r2SCAN predicts that H at the Σ5 (001) twist grain boundary in fcc Cu (most stable interstitial site, one solute atom per 0.64 nm²) (remark: this method missed its lab check) has a segregation energy from interstitial solution in bulk copper (negative when the solute is bound) of -0.19 eV.
RPBE+D4 gives C at the coincidence interface of Cu(111) with two sheets of 2H-MoS2 (areal solute density 1/1.04 nm⁻², commensurate 19:12 surface cells, θ = 6.6°, ε(MoS$_2$) = -0.2%, -0.2%) (remark: not checked against measurements; an idealized interface, with no sites tried inside the MoS2) an E$_{seg}$,min (from a bulk Cu interstitial site, negative if bound) of -0.22 eV.